Computed values

amorphous Ga2O3, O atom (bonded to 3 Ga; 3.17 Å from the defect) at an O vacancy holding one H (charge -1; as H on metal; the missing O was bonded to 3 Ga; nearest metals Ga at 1.7 Å, Ga at 1.9 Å, Ga at 2.3 Å, Ga at 3.4 Å and Ga at 3.6 Å) by r2SCAN (remark: such values missed their lab check; a learned potential made the glass; metals trap two of the electrons, and in HSE06 such forms are almost never as stable as charge +1) → C_Q(¹⁷O) 5.50 MHz, electric-field-gradient (EFG) asymmetry η 0.40
Ta₄N₃ [I4/mmm], Mo dissolved, ordered alloy, X-rich limits defined by the elements or vacancy instability, phase diagram restricted to this compound and its elements by r2SCAN (remark: this method missed its lab check) → Q (V_Ta mechanism, equilibrium, Ta-rich, from the most stable site) 4.88 eV, N-rich equilibrium activation enthalpy of diffusion via V_Ta, with its most stable site as the zero of energy 4.60 eV
the gas-phase dissociative ionization e⁻ + SiMe2(OEt)2 → SiMe(OEt)2 + CH3⁺ + 2 e⁻ by B2GP-PLYP-D3(BJ)//ωB97X-D3(BJ) (remark: not checked against measurements) → thermochemical onset at 0 K 13.74 eV
an O vacancy in amorphous Ga-Zn oxide (Ga:Zn = 1:2) by HSE06 (remark: a learned potential made the glass; not checked against measurements) → inter-sample standard deviation of the long-range activation barrier for migration from the deepest site, charge state +2 0.25 eV